Computed values

Cd$_{4}$HgSSe$_{4}$ (R3m) by PBEsol => VRH shear modulus G 15.03 GPa, polycrystalline Young's modulus (Hill) 41.22 GPa, elastic modulus C$_{11}$ 78.37 GPa, elastic modulus C$_{12}$ 43.83 GPa, elastic modulus C$_{13}$ 38.33 GPa, elastic modulus C$_{33}$ 83.71 GPa
HfMgB$_{4}$ (Immm) by PET-MAD-S 1.6 (machine-learned potential) => VRH shear modulus G 142.0 GPa, polycrystalline Young's modulus (Hill) 329.6 GPa, frequency of the highest optical mode at Γ in the computed cell 688.8 cm-1, mixing enthalpy with respect to P6/mmm MgB$_{2}$ and P6/mmm HfB$_{2}$ 8.506 meV/atom, ν (Hill average) 0.161, polycrystalline P-wave velocity 7.088 km s⁻¹